Simulation summary

r2SCAN with HSE06 band edges predicts that Li vacancy in KLi4NbO5 in P-1 (site 2i at 0.16 -0.0 0.38) (remark: further charges may be stable) has a unpaired electrons (charge 0) of 1 and a unpaired electrons (charge -1) of 0.00.